DFT results

- rhombohedral CaNi₄As₂ (space group No. 166): r2SCAN ε1 at 633 nm -4.5, imaginary part of the dielectric constant at a wavelength of 633 nm 14
- orthorhombic Y₃Zn₉In₂ (space group No. 71): r2SCAN reflectance dip wavelength 410 nm, R at the reflectance dip 50 %
- orthorhombic CaCoSn₂ (space group No. 63): r2SCAN logarithmic derivative of the magnetic moment with respect to volume 8.42, incompressibility K 56.1 GPa
- monoclinic Li₃(SO₃)(OH) (space group No. 11): HSE06 calculated smallest direct band-gap energy Eg,dir 6.85 eV, calculated band gap with SOC 6.60 eV
- C20H28Na2O26Zn (space group C2/m): r2SCAN+rVV10 Na-site Vzz 0.99 ×10²¹ V/m², asymmetry parameter of the electric field gradient at Na 0.29, abs(CQ) for Na 2.50 MHz, highest NQR transition frequency for Na 1.27 MHz, Zn-site Vzz -0.47 ×10²¹ V/m², asymmetry parameter of the electric field gradient at Zn 0.19
- rhombohedral Na₃Tl₃PdO₈ (space group No. 166): r2SCAN effective mass of electrons 0.43 m_e
- tetragonal K₄Cu₃Br₁₀ (space group No. 139): r2SCAN+rVV10 dNN(Cu–Br) 2.53 angstrom, dNN(K–Br) 3.24 angstrom
- cubic Ca₁₂MgCu₆ (space group No. 204): r2SCAN Fermi-level DOS projected onto Ca 3d orbitals (per eV per Ca atom) 0.57, Fermi-level DOS projected onto Cu 3d orbitals (per eV per Cu atom) 0.042